Computed values

transition-state theory on HSE06-D3(BJ)//r²SCAN+rVV10 run on amorphous HfO2 film surface with an areal OH density of 6.7/nm², reaction [C6H6N]* + InMe3 → Me* + [C6H6N]InMe2 (InMe3 = trimethylindium) at a full inhibitor layer of aniline (bound by aniline + OH* → C6H6N* + H2O; 4.2 per nm²), in-plane cell area 1.19 nm², pressure of the gas 10 Pa (remark: not checked against measurements; one patch of a glass that a learned potential made; with estimated vibrations) finished: lg(k/s⁻¹) for the reaction starting from the adsorbed state, 250 °C = -8.3
r²SCAN+rVV10 run on bare Cu(111) slab, reaction Ru(tmm)(CO)3 → Ru(tmm)(CO)2* + CO* (Ru(tmm)(CO)3 = tricarbonyl(trimethylenemethane)ruthenium) at a full inhibitor layer of butyltrihydroxysilane (bound by Si(nBu)(OH)3 → SiC4H11O3* + ½ H2; 5.4 per nm²), A = 1.48 nm² per cell (remark: not checked against measurements; a surface atom is drawn up, over an unknown barrier; from a constrained structure, not a true saddle; its electronic state is in doubt; the reference layer relaxed to a lower form) finished: TS energy relative to separated reactants = 3.43 eV, reaction barrier from the adsorbed state = 3.80 eV, transition-state energy difference between the inhibited and uninhibited surfaces (inhibited − uninhibited, each at its best site) = 4.06 eV